We ran r²SCAN on r²SCAN+rVV10 geometries on a C atom (bonded to 3 H and N; C-N 1.43 Å; one of 7 alike) of intact adsorbed Sn(NMe2)4 on bare (1̄11) surface of monoclinic ZrO₂ (adsorbed at an areal density of 0.75/nm²) and found that its C Bader charge (ground state) is 0.40 e, its Bader charge on C in the core-hole state, including the charge of the hole is -0.74 e, its Bader electrons gained by the adsorbate upon core-hole creation (overestimates the charge transfer) is 0.12 and its full span of initial-state C 1s XPS shifts within the set of like atoms (highest − lowest) is 0.41 eV.

We ran r²SCAN on r²SCAN+rVV10 geometries on a C atom (in a molecule with no bond to the surface; bonded to 4 C) of intact adsorbed dicobalt hexacarbonyl tert-butylacetylene on β-Si3N4(0001) with 6.0 NH2 and 6.0 NH per nm² (coverage 0.67 per nm²) and found that its C Bader charge (ground state) is 0.13 e, its Bader charge on C in the core-hole state, including the charge of the hole is -0.99 e and its Bader electrons gained by the adsorbate upon core-hole creation (overestimates the charge transfer) is 0.06.

We ran r²SCAN on r²SCAN+rVV10 geometries on a C atom (in C2H6In; bonded to 3 H and In; C-In 2.17 Å) of the adsorbed product of the step InMe3 → InMe2* + Me* on InP(110) (clean surface) (adsorbed at an areal density of 0.68/nm²) (remark: the product may have lower forms) and found that its C Bader charge (ground state) is -0.35 e, its Bader charge on C in the core-hole state, including the charge of the hole is -1.22 e and its Bader electrons gained by the adsorbate upon core-hole creation (overestimates the charge transfer) is 0.28.

We ran r²SCAN on r²SCAN+rVV10 geometries on a C atom (in CH3Cd; bonded to 3 H and Cd) of reacted CdMe2 (split into CH3Cd (on Cu) and CH3 (on Cu)) on pristine copper (111) substrate (adsorbed at an areal density of 1.14/nm²) (remark: other products may be lower; the hole is probably overscreened in this small cell; a charge-transfer final state, so the main line may lie higher) and found that its Bader charge on C in the core-hole state, including the charge of the hole is -1.15 e and its Bader electrons gained by the adsorbate upon core-hole creation (overestimates the charge transfer) is 0.74.

When a C atom (in C4H12GaN2; bonded to 3 H and N; one of 4 alike) of the adsorbed product of the step O-H* + Ga(NMe2)3 → O-Ga(NMe2)2* + HNMe2 on hydroxylated (1̄11) face of monoclinic-phase HfO₂ bearing 2.3 terminal and 2.3 bridging OH groups per square nanometer (adsorbed at an areal density of 0.76/nm²) is calculated with r²SCAN on r²SCAN+rVV10 geometries (remark: the product may have lower forms), the C Bader charge (ground state) is 0.31 e, the Bader charge on C in the core-hole state, including the charge of the hole is -0.80 e, the Bader electrons gained by the adsorbate upon core-hole creation (overestimates the charge transfer) is 0.16 and the full span of initial-state C 1s XPS shifts within the set of like atoms (highest − lowest) is 0.33 eV.

When a C atom (bonded to N and 3 C) of intact adsorbed tBuNH2 on pristine rhodium (111) substrate (adsorbed at an areal density of 1.01/nm²) is calculated with r²SCAN on r²SCAN+rVV10 geometries (remark: the hole is probably overscreened in this small cell), the Bader charge on C in the core-hole state, including the charge of the hole is -0.73 e and the Bader electrons gained by the adsorbate upon core-hole creation (overestimates the charge transfer) is 0.40.

When the V_C–Sc_Si complex in 4H-CSi (4H structure, charge state +1, at the carbon site coordinated by 4 Si at 1.88 to 1.90 Å and the silicon site coordinated by 4 C at 1.88 to 1.89 Å) is calculated with DFT (r2SCAN) (remark: the vacancy's electrons may be shared out unevenly), the mean QTAIM charge q(C) of 2 atoms 3.8 Å from the centre of the defect is -2.72 e.

We ran r²SCAN on r²SCAN+rVV10 geometries on a C atom (in C2H6N; bonded to 3 H and N; one of 4 alike) of the adsorbed product of the step Ti(NMe2)3* → Ti(NMe2)2* + NMe2* (earlier: Ti(NMe2)4 dissociates at its bond to NMe2) on pristine iridium (111) substrate (adsorbed at an areal density of 0.98/nm²) (remark: the product may have lower forms) and found that its C Bader charge (ground state) is 0.37 e, its Bader charge on C in the core-hole state, including the charge of the hole is -0.76 e, its Bader electrons gained by the adsorbate upon core-hole creation (overestimates the charge transfer) is 0.67 and its full span of initial-state C 1s XPS shifts within the set of like atoms (highest − lowest) is 0.34 eV.

We ran r²SCAN on r²SCAN+rVV10 geometries on a C atom (in C4H10AlO; bonded to H, O and 2 C) of the adsorbed product of the step O-H* + AlMe2(OiPr) → O-AlMe(OiPr)* + CH4 on hydroxylated hexagonal La₂O₃(0001) (10.0 OH/nm²) (adsorbed at an areal density of 0.83/nm²) (remark: one of several forms of this termination; the surface is metastable, as it has a lower form; the product may have lower forms) and found that its C Bader charge (ground state) is 0.59 e.

We ran r²SCAN on r²SCAN+rVV10 geometries on a C atom (bonded to 3 H and C; 2.6 Å above the adsorbate-free surface's top heavy atom) of intact adsorbed AlEt2Cl on hydroxylated α-cristobalite SiO₂(101) (single silanols, 4.9 OH/nm²) (adsorbed at an areal density of 0.61/nm²) and found that its C Bader charge (ground state) is 0.00 e, its Bader charge on C in the core-hole state, including the charge of the hole is -1.10 e and its Bader electrons gained by the adsorbate upon core-hole creation (overestimates the charge transfer) is 0.05.

We ran r²SCAN on r²SCAN+rVV10 geometries on a C atom (bonded to 3 H and C; one of 9 alike) of intact adsorbed Ta(NtBu)(NEt2)3 on amorphous Al₂O₃ surface at a coverage of 7.2 OH per nm² (adsorbed at an areal density of 0.45/nm²) (remark: one small patch, and a learned potential made the glass; the surface is metastable, as it has a lower form; at best metastable, as a reacted form is lower) and found that its C Bader charge (ground state) is 0.06 e, its Bader charge on C in the core-hole state, including the charge of the hole is -1.08 e, its Bader electrons gained by the adsorbate upon core-hole creation (overestimates the charge transfer) is 0.07 and its full span of initial-state C 1s XPS shifts within the set of like atoms (highest − lowest) is 0.48 eV.

When a C atom (in C2H3O2; bonded to 2 O and C) of reacted acetic acid (split into C2H3O2 (on Zn) and H (on O)) on bare w-ZnO(101̄0) (adsorbed at an areal density of 0.75/nm²) is calculated with r²SCAN on r²SCAN+rVV10 geometries (remark: other products may be lower; less sure, as electrons probably drifted into a level that the hole pulls down), the Bader charge on C in the core-hole state, including the charge of the hole is 0.47 e and the Bader electrons gained by the adsorbate upon core-hole creation (overestimates the charge transfer) is 0.33.

When a C atom (bonded to 3 H and Hf, and to 2 Ru of the surface) of intact adsorbed HfCp2Me2 on bare Ru(0001) (coverage 0.99 per nm²) is calculated with r²SCAN on r²SCAN+rVV10 geometries (remark: partly dissociated, with a bond stretched by over 18%), the C Bader charge (ground state) is -0.38 e, the Bader charge on C in the core-hole state, including the charge of the hole is -1.13 e and the Bader electrons gained by the adsorbate upon core-hole creation (overestimates the charge transfer) is 0.79.

When a C atom (bonded to 3 H and C; one of 6 alike) of intact adsorbed SiH2(NHtBu)2 on pristine (010) facet of Pnma NiSi (smallest lattice constant b) (adsorbed at an areal density of 0.44/nm²) is calculated with r²SCAN on r²SCAN+rVV10 geometries (remark: the thin slab distorts; the surface is metastable, as it has a lower form; the hole is probably overscreened in this small cell), the Bader charge on C in the core-hole state, including the charge of the hole is -1.11 e and the Bader electrons gained by the adsorbate upon core-hole creation (overestimates the charge transfer) is 0.39.

We ran r²SCAN on r²SCAN+rVV10 geometries on a C atom (in C10H8Mg; bonded to 2 C and Mg, and to 3 Ta of the surface; one of 2 alike) of reacted MgCp2 (split into C10H8Mg (on Ta) and 2 × H (on Ta)) on pristine tantalum (110) substrate (adsorbed at an areal density of 0.81/nm²) (remark: other products may be lower) and found that its C Bader charge (ground state) is -0.77 e, its Bader charge on C in the core-hole state, including the charge of the hole is -1.39 e and its Bader electrons gained by the adsorbate upon core-hole creation (overestimates the charge transfer) is 0.80.

When a C atom (in C4H10N; bonded to 2 H, N and C; one of 2 alike) of the adsorbed product of the step SiH2(NEt2)2 → SiH2(NEt2)* + NEt2* on bare TiN(100) (coverage 0.86 per nm²) is calculated with r²SCAN on r²SCAN+rVV10 geometries (remark: the program warned about the relaxation's electronic state; the product may have lower forms), the C Bader charge (ground state) is 0.50 e and the full span of initial-state C 1s XPS shifts within the set of like atoms (highest − lowest) is 0.06 eV.

We ran r²SCAN on r²SCAN+rVV10 geometries on a C atom (bonded to 2 H and 2 C; one of 2 alike) of intact adsorbed butanal on hydroxylated anatase TiO₂ (001) facet with 4.7 singly coordinated OH groups per nm² (adsorbed at an areal density of 0.78/nm²) (remark: the real surface's full reconstruction is left out; at best metastable, as a reacted form is lower; a bond of the surface opens) and found that its C Bader charge (ground state) is 0.02 e, its Bader charge on C in the core-hole state, including the charge of the hole is -1.07 e and its Bader electrons gained by the adsorbate upon core-hole creation (overestimates the charge transfer) is 0.15.

When a C atom (bonded to 3 H and Al; C-Al 1.95 Å) of intact adsorbed AlMe2Cl on bare GaAs(110) (coverage 0.74 per nm²) is calculated with r²SCAN on r²SCAN+rVV10 geometries, the C Bader charge (ground state) is -0.70 e, the Bader charge on C in the core-hole state, including the charge of the hole is -1.35 e and the Bader electrons gained by the adsorbate upon core-hole creation (overestimates the charge transfer) is 0.17.

When a C atom (bonded to H and 2 O) of intact adsorbed HCOOH on bare Cu2O(111) (coverage 0.81 per nm²) is calculated with r²SCAN on r²SCAN+rVV10 geometries (remark: another termination may be more stable; the surface is metastable, as it has a lower form; partly dissociated, with a bond stretched by over 18%; includes a rearrangement of the slab; less sure, as electrons probably drifted into a level that the hole pulls down), the Bader charge on C in the core-hole state, including the charge of the hole is 0.46 e and the Bader electrons gained by the adsorbate upon core-hole creation (overestimates the charge transfer) is 0.63.

We ran r²SCAN on r²SCAN+rVV10 geometries on a C atom (bonded to 3 H and C) of intact adsorbed EtSH on GaN(101̄0) (clean surface) (adsorbed at an areal density of 1.01/nm²) (remark: at best metastable, as a reacted form is lower) and found that its C Bader charge (ground state) is 0.05 e, its Bader charge on C in the core-hole state, including the charge of the hole is -1.11 e and its Bader electrons gained by the adsorbate upon core-hole creation (overestimates the charge transfer) is 0.14.

We ran r²SCAN on r²SCAN+rVV10 geometries on a C atom (in C2H4; bonded to 2 H and C, and to Si of the surface) of reacted C2H4 (inserted into a surface Ge-Si bond) on Si₀.₅Ge₀.₅(100)-(2×1):Cl with one Cl per dimer atom (adsorbed at an areal density of 0.82/nm²) (remark: one random arrangement of the alloy; other products may be lower) and found that its C Bader charge (ground state) is -0.68 e, its Bader charge on C in the core-hole state, including the charge of the hole is -1.39 e and its Bader electrons gained by the adsorbate upon core-hole creation (overestimates the charge transfer) is 0.45.

When a C atom (bonded to O and Co; one of 2 alike) of intact adsorbed CoCp(CO)2 on bare Ge(100), with buckled dimers (p(2×2)) (coverage 0.78 per nm²) is calculated with r²SCAN on r²SCAN+rVV10 geometries (remark: less sure, as electrons probably drifted into a level that the hole pulls down), the Bader charge on C in the core-hole state, including the charge of the hole is 0.35 e and the Bader electrons gained by the adsorbate upon core-hole creation (overestimates the charge transfer) is 0.57.

When a C atom (in C2H6GaO; bonded to 3 H and Ga) of the adsorbed product of the step O-GaMe2* + N2O → O-GaMe(OMe)* + N2 (earlier: GaMe3 binds at O-H and loses Me as CH4) on hydroxylated (010) face of beta-Ga₂O₃ bearing 5.8 terminal and 5.8 bridging OH groups per square nanometer (adsorbed at an areal density of 0.73/nm²) is calculated with r²SCAN on r²SCAN+rVV10 geometries (remark: the product may have lower forms), the C Bader charge (ground state) is -0.43 e, the Bader charge on C in the core-hole state, including the charge of the hole is -1.23 e and the Bader electrons gained by the adsorbate upon core-hole creation (overestimates the charge transfer) is 0.19.

When a C atom (bonded to H and 2 C, and to Si of the surface) of intact adsorbed Pt(MeCp)Me3 on clean Si(100)-p(2×2) with buckled dimers (adsorbed at an areal density of 0.85/nm²) is calculated with r²SCAN on r²SCAN+rVV10 geometries (remark: partly dissociated, with a bond stretched by over 18%; at best metastable, as a reacted form is lower), the C Bader charge (ground state) is -0.60 e and the Bader electrons gained by the adsorbate upon core-hole creation (overestimates the charge transfer) is 0.29.

We ran r²SCAN on r²SCAN+rVV10 geometries on a C atom (in C4H10AlO; bonded to H, O and 2 C) of the adsorbed product of the step AlMe2(OiPr) → AlMe(OiPr)* + Me* on pristine platinum (111) substrate (adsorbed at an areal density of 0.94/nm²) (remark: the program warned about the relaxation's electronic state; the product may have lower forms) and found that its C Bader charge (ground state) is 0.47 e, its Bader charge on C in the core-hole state, including the charge of the hole is -0.58 e and its Bader electrons gained by the adsorbate upon core-hole creation (overestimates the charge transfer) is 0.46.

When a C atom (in C3H9Si; bonded to 3 H and Si; one of 3 alike) of reacted SiMe3(OMe) (split into C3H9Si (on N) and CH3O (on Ta)) on structurally distorted (100)-oriented cubic TaN with a bare surface (adsorbed at an areal density of 0.65/nm²) is calculated with r²SCAN on r²SCAN+rVV10 geometries (remark: the thin slab distorts; the surface is metastable, as it has a lower form; other products may be lower), the C Bader charge (ground state) is -0.73 e, the Bader charge on C in the core-hole state, including the charge of the hole is -1.44 e, the Bader electrons gained by the adsorbate upon core-hole creation (overestimates the charge transfer) is 0.42 and the full span of initial-state C 1s XPS shifts within the set of like atoms (highest − lowest) is 0.23 eV.

We ran r²SCAN on r²SCAN+rVV10 geometries on a C atom (in C12H10Co2O6; bonded to 2 C and 2 Co) of reacted dicobalt hexacarbonyl tert-butylacetylene (rearranged) on pristine aluminum (111) substrate (adsorbed at an areal density of 0.91/nm²) (remark: other products may be lower; a charge-transfer final state, so the main line may lie higher) and found that its Bader charge on C in the core-hole state, including the charge of the hole is -1.20 e and its Bader electrons gained by the adsorbate upon core-hole creation (overestimates the charge transfer) is 0.82.

We ran r²SCAN on r²SCAN+rVV10 geometries on a C atom (bonded to 2 H and 2 C; one of 2 alike) of intact adsorbed (benzene)(1,3-cyclohexadiene)ruthenium on pristine molybdenum (110) substrate (adsorbed at an areal density of 0.89/nm²) (remark: partly dissociated, with a bond stretched by over 18%) and found that its C Bader charge (ground state) is -0.01 e, its Bader electrons gained by the adsorbate upon core-hole creation (overestimates the charge transfer) is 0.71 and its full span of initial-state C 1s XPS shifts within the set of like atoms (highest − lowest) is 0.18 eV.